First-principles data

1. HfZr7 intermetallic [Immm, orthorhombic]: r²SCAN N(EF) 1.01 per eV per atom